Computed values

With r²SCAN, we obtain for a substitutional H on an O site in amorphous indium titanium oxide (In/Ti = 5/1) (In–H–Ti bridge in charge state +1, In–H 1.94 Å, H–Ti 2.02 Å, min. H···O separation 2.56 Å) (remark: a learned potential made the glass; this method's wavenumbers just missed their lab check) a top harmonic frequency among the H vibrations of 1231 cm⁻¹ and a q_Bader(H) of -0.54 e.